Computed values

- Mg6SnAl (P4/mmm), +1.5% biaxial strain in the (100) plane, other dimensions held: r²SCAN+D3(BJ) density of states within about 0.2 eV of the Fermi level 0.400 states/eV per atom
- D022-TiNi3: MEAM (force field) lowest optical phonon at the zone centre (negative if imaginary) 146.3 cm⁻¹
- Au2CdZn (I4/mmm, #139): hybrid DFT (HSE06) (remark: doubtful: it includes the strain energy of another functional's geometry) formation energy -0.18 eV/atom
- Au2In2Sb (P-3m1), +1% biaxial strain in the (0001) plane: PBEsol+D3 (remark: doubtful) density of states within about 0.2 eV of the Fermi level 0.397 states/eV per atom